- 1T-Se<sub>2</sub>Ti, nanosheet, 3-layer slab: r2SCAN+rVV10 DOS within ~0.2 eV of E<sub>F</sub> 0.230 states/eV per atom
- C<sub>2</sub>TaV (P4/mmm, No. 123): DFT (r2SCAN) DOS within ~0.2 eV of E<sub>F</sub> 0.487 states/eV per atom, mean carrier speed at the Fermi energy 5.376 10⁵ m/s
- IrO<sub>4</sub>Ti (Cmmm, No. 65), (010) face, film 9.7 angstroms in thickness: revPBE DOS within ~0.2 eV of E<sub>F</sub> 0.477 states/eV per atom
- heazlewoodite (Ni<sub>3</sub>S<sub>2</sub>): DFT (r2SCAN) DOS within ~0.2 eV of E<sub>F</sub> 0.397 states/eV per atom
- Co<sub>2</sub>Ge<sub>2</sub>La (I4/mmm, No. 139), (100) face, film 6.0 angstroms in thickness: DFT-PBEsol DOS within ~0.2 eV of E<sub>F</sub> 0.942 states/eV per atom
- TiTaGeSi3 (C2): RPBE DOS within ~0.2 eV of E<sub>F</sub> 0.269 states/eV per atom
- TiTaSi2 (Immm), (100) surface, 5.4 Å film: DFT-PBEsol (remark: doubtful) DOS within ~0.2 eV of E<sub>F</sub> 0.834 states/eV per atom
- NbSe<sub>2</sub> (P6<sub>3</sub>/mmc, No. 194): DFT (r2SCAN) DOS within ~0.2 eV of E<sub>F</sub> 0.888 states/eV per atom
- CoFe<sub>2</sub>Ni (Imm2, No. 44), (100) face, film 6.2 angstroms in thickness: DFT (LDA) DOS within ~0.2 eV of E<sub>F</sub> 1.030 states/eV per atom, spin polarization near the Fermi level -64.90 %, maximum site-projected spin moment 3.026 μ_B
- IrLaSi<sub>3</sub> (I4mm, No. 107), (100) face, film 4.3 angstroms in thickness: DFT-PBE DOS within ~0.2 eV of E<sub>F</sub> 0.635 states/eV per atom
- CoSn2 (I4/mcm), (101) surface, 10.2 Å film: DFT (LDA) DOS within ~0.2 eV of E<sub>F</sub> 0.746 states/eV per atom
- GaPt, (110) surface slab, thickness: approx. 10 Å: DFT (LDA) DOS within ~0.2 eV of E<sub>F</sub> 0.369 states/eV per atom
- NTiZr (Cmmm, No. 65), (010) face, film 7.7 angstroms in thickness: DFT-PBE DOS within ~0.2 eV of E<sub>F</sub> 1.000 states/eV per atom
- AuCuSn2 (P-3m1), (11-20) surface, 4.3 Å film: DFT-PBEsol DOS within ~0.2 eV of E<sub>F</sub> 0.505 states/eV per atom
- WC-type CTa (P-6m2, No. 187), (11-20) face, film 10.6 angstroms in thickness: RPBE DOS within ~0.2 eV of E<sub>F</sub> 0.597 states/eV per atom
- Al<sub>5</sub>Mo (P6<sub>3</sub>22, No. 182), (10-10) face, film 4.2 angstroms in thickness: DFT (r2SCAN) DOS within ~0.2 eV of E<sub>F</sub> 0.633 states/eV per atom
- Bi, (11-20) surface slab, thickness: approx. 9 Å: DFT-PBEsol (remark: doubtful) DOS within ~0.2 eV of E<sub>F</sub> 0.253 states/eV per atom
- Cu3Al2, (001) film, about 10 Å thick ({103} on the underlying tetragonal axes), with Co for the outermost Al: DFT (LDA) (remark: doubtful) DOS within ~0.2 eV of E<sub>F</sub> 0.831 states/eV per atom
- MoSeTe (Pmn2<sub>1</sub>, No. 31), nanosheet, 1 ML: PBE+D3(BJ) DOS within ~0.2 eV of E<sub>F</sub> 0.233 states/eV per atom
- NbOSe (P6<sub>3</sub>mc, No. 186): LDA (VWN) DOS within ~0.2 eV of E<sub>F</sub> 1.225 states/eV per atom
- AlCu (Pmmn, No. 59), (001) face, film 15.5 angstroms in thickness: DFT-PBE DOS within ~0.2 eV of E<sub>F</sub> 0.357 states/eV per atom
- AgCa (Cmcm, No. 63), (001) face, film 11.7 angstroms in thickness: r2SCAN+rVV10 DOS within ~0.2 eV of E<sub>F</sub> 0.651 states/eV per atom
- NbO<sub>4</sub>Ti (I-4m2, No. 119), (100) face, film 3.9 angstroms in thickness: DFT-PBE DOS within ~0.2 eV of E<sub>F</sub> 0.387 states/eV per atom
- MnFePdNi (P4mm), (110) surface, 5.7 Å film: optB88-vdW DOS within ~0.2 eV of E<sub>F</sub> 0.792 states/eV per atom, spin polarization near the Fermi level -54.65 %, maximum site-projected spin moment 4.144 μ_B